Computed values

We ran BLYP on B2 TiZn [Pm-3m] and found that its calculated band gap Eg is 0.0 eV.
When Sr2PbHfO6 [Fm-3m] is calculated with DFT-r2SCAN, the calculated band gap Eg is 3.2 eV.
When tetragonal BaO2 ((110) biaxial strain, ε∥ = +2%, ε⊥ = 0) is calculated with HSE06@PBE, the calculated band gap Eg is 4.0 eV.
When RuNiAl2 [P4/mmm] (+0.8% equibiaxial strain in (001)) is calculated with LAK, the calculated band gap Eg is 0.0 eV.
We ran GW (G0W0 from PBEsol) on orthorhombic FeS2 (remark: doubtful: the step to a band edge, which was taken from another method's bands, may not hold here) and found that its calculated band gap Eg is 0.7 eV.
When HfSiO4 [P-4m2] is calculated with DFT-HSE06, the calculated band gap Eg is 3.9 eV. When HfSiO4 (amorphous) is measured, the band gap is 6.0 eV.
We ran PBE+D3(BJ) on W2S3Se [P-3m1] and found that its calculated band gap Eg is 0.5 eV.
When rutile TiO2 [P42/mnm] is calculated with DFT (LDA), the calculated band gap Eg is 1.8 eV. Measurements on it find a band gap of 3.0 eV (rutile, direct).